| formula | symmetry | case | theory | result |
|---|---|---|---|---|
| CdZn2HgTe4 | I-4 | - | HSE06 hybrid DFT | CBM effective mass 0.09 m0 |
| PbGe3S2Te2 | R-3m | - | MACE-MPA-0 (machine-learned potential) | G_H 18.46 GPa; modulus of elasticity (Hill average) 49.47 GPa; elastic modulus C11 70.24 GPa; elastic modulus C12 43.00 GPa; elastic modulus C13 41.37 GPa; elastic modulus C33 71.20 GPa |
| Sr3NiO4 | Pm-3m | on the lattice of Sr3PbO4 | HSE06 hybrid DFT | theoretical energy gap 2.0 eV |
| B6AlPSb6 | Imm2 | - | SevenNet-0 (machine-learned potential) | enthalpy of formation 0.2 eV per atom |